Computed values

Compound & Case & Method & Remark & Log10 of the backward rate constant in s⁻¹ (300 °C, per site at unit coverages) \\
\hline
the reaction SiH2OC(CH3)(CHC(CH3)(O))* → SiHOC(CH3)(CHC(CH3)(O))* + H* on Ru(10-11) & - & harmonic transition-state theory on RPBE//rev-vdW-DF2 & no saddle, as the path falls straight to the products; a reactant or product has no intact minimum; further bonds break past the saddle & 13.1 \\
hfac* + CH₃OH* → Hhfac* + CH₃O* on Rh(111) & Hhfac: hexafluoroacetylacetone (enol), hfac: hexafluoroacetylacetonate & harmonic transition-state theory on optB88-vdW//rev-vdW-DF2 & the same calculation in rev-vdW-DF2 missed its lab check on barriers; no saddle was found on the path & 11.7 \\
Ti(CH₃)₂* + H* -> Ti(CH₃)* + CH₄* on N/Ti-terminated TiN (100) & - & harmonic transition-state theory on rev-vdW-DF2 & this method missed its lab check on barriers; only an estimate, as no saddle converged & 12.2 \\
NH₂* + O* -> NH* + OH* on Al/Ni-terminated NiAl (110) & - & harmonic transition-state theory on rev-vdW-DF2 & this method missed its lab check on barriers & 6.0 \\